Pt₅AgZn₆(010) surface (space group Cmmm), t_film = 12.0 Å / WC / electronic density of states near the Fermi level (within about 0.2 eV) 0.340 states/eV per atom
VMo11 (space group Immm), (001) surface, 13.2 Å film / r²SCAN / electronic density of states near the Fermi level (within about 0.2 eV) 0.661 states/eV per atom